Calculated properties

## monoclinic C4I5K2Pt2Rb7 [P21/m]
r2SCAN+rVV10 results
mean atomic volume: 37.0 Å^3/atom

## monoclinic BIn6 [Cm]
r²SCAN results
net magnetization: 0.00 μB per atom

## Mg4Mn3Ga3 [Im-3]
r²SCAN results
density ρ: 4.44 g/cm^3
energy above the convex hull of competing phases: 84 meV per atom
cohesive energy of the solid: 2.59 eV atom⁻¹
density of states at the Fermi energy: 0.45 per eV per atom

## orthorhombic As2K2Ni(010) surface [Cmcm], no spin
r2SCAN+rVV10 results
surface formation energy: 0.35 J/m2

## monoclinic Ni4SiSr [P21/m]
r²SCAN results
density ρ: 6.21 g/cm^3
energy above the convex hull of competing phases: 53 meV per atom
cohesive energy of the solid: 4.46 eV atom⁻¹
density of states at the Fermi energy: 0.64 per eV per atom

## Cs2SiAs2 [Ibam]
r²SCAN results
G: 7 GPa
modulus of elasticity: 20 GPa

## LaY2H6 [I4/mmm]
r2SCAN, harmonic results
min ω_opt(Γ) (r2SCAN, < 0 if imaginary): 120 cm⁻¹
highest q = 0 phonon frequency from the analytic part of the r2SCAN dynamical matrix: 1094 cm⁻¹
DFT (r2SCAN) frequency of the lowest-lying period-doubling lattice mode (imaginary taken as negative): 69 cm⁻¹
largest-magnitude imaginary frequency in the r2SCAN phonon spectrum (shown as negative, 0 if none): 0 cm⁻¹
highest r2SCAN phonon frequency: 1131 cm⁻¹
r2SCAN phonon frequency averaged over all modes: 690 cm⁻¹

## hexagonal RuSb4Y3 [P63/mmc]
r2SCAN+rVV10 results
net magnetization: 0.00 μB per atom